In4S3Se3 (Pm)
functional: rVV10
electron effective mass m*: 0.14 m_e

cubic LaNiBi (F-43m)
functional: HSE06
electron effective mass m*: 0.43 m_e

tetragonal InAl2As2Sb (I-4m2)
functional: LDA
electron effective mass m*: 0.06 m_e

trigonal Li6SnSi2F18 (P3)
functional: r2SCAN
electron effective mass m*: 1.56 m_e

Cd2SnGeP3As (P1)
functional: PBEsol
electron effective mass m*: 0.04 m_e

orthorhombic Hf2SSe3 (Pmn2_1)
functional: rVV10
electron effective mass m*: 0.50 m_e

rhombohedral Mg2Pb3S3Se2 (R3m)
functional: TASK
electron effective mass m*: 0.34 m_e

monoclinic Ba2SO5 (C2)
functional: r2SCAN
remark: doubtful: two programs disagree under PBEsol
electron effective mass m*: 1.34 m_e

rhombohedral chromium(III) chloride
functional: rev-vdW-DF2
electron effective mass m*: 2.53 m_e

orthorhombic H2HgNBr (Pmma)
functional: LDA
electron effective mass m*: 0.51 m_e

orthorhombic MoSSe (Pnnm), nanosheet, 3 layers
functional: r2SCAN+D3(BJ)
remark: doubtful
electron effective mass m*: 0.66 m_e

orthorhombic BiSbTe3 (Pmn2_1)
functional: r2SCAN+D4
remark: doubtful
electron effective mass m*: 0.23 m_e